First-principles data

BiInO2 [P63/mmc], (10-10) surface plane, film thickness 5.8 Å by r2SCAN+D3(BJ) (remark: doubtful) -> density of states within about 0.2 eV of the Fermi energy 0.198 states/eV per atom
ZrRhGa [P-62m], (10-10) surface, 12.5 Å film by GGA-PBEsol -> density of states within about 0.2 eV of the Fermi energy 0.662 states/eV per atom
Cu2Al3 [P-3m1], (11-20) surface, 8.2 Å film by r2SCAN+D4 (remark: doubtful) -> density of states within about 0.2 eV of the Fermi energy 0.226 states/eV per atom
USi3 [Pm-3m], (311) surface, 12.0 Å film by HSEsol -> density of states within about 0.2 eV of the Fermi energy 0.588 states/eV per atom
Ni5Se2Sn [I4/mmm], sheet, layer number N = 1 by r²SCAN -> density of states within about 0.2 eV of the Fermi energy 0.589 states/eV per atom
Zr3CP [Cmcm], (100) surface, 3.4 Å film by GGA-PBEsol -> density of states within about 0.2 eV of the Fermi energy 1.095 states/eV per atom
Ta5W [Cmmm] by HSE -> density of states within about 0.2 eV of the Fermi energy 0.888 states/eV per atom
AlIrLa, (010) film, ~8 Å thick, indexed on the ordered crystal's axes by vdW-DF-cx -> density of states within about 0.2 eV of the Fermi energy 0.678 states/eV per atom
C4TaV5, (100) film, ~12 Å thick, indexed on the ordered crystal's axes, outermost V replaced by W by r²SCAN -> density of states within about 0.2 eV of the Fermi energy 0.596 states/eV per atom
Ag2LaY3 [P4/mmm], (110) surface plane, film thickness 10.1 Å by r²SCAN -> density of states within about 0.2 eV of the Fermi energy 1.054 states/eV per atom
PdTeSe [P21/m], (010) surface, 5.9 Å film by HLE17 -> density of states within about 0.2 eV of the Fermi energy 0.410 states/eV per atom
TaRuCu2 [I4/mmm], (100) surface, 3.6 Å film by HSE -> density of states within about 0.2 eV of the Fermi energy 0.466 states/eV per atom